Computed values

compound	space group	method	remark	AsS–AsO mixing energy (C2/m endmembers as reference) [meV per atom]
triclinic As2SO	P-1, triclinic	rVV10	doubtful: the cell and its end members may not have kept one structure	31.66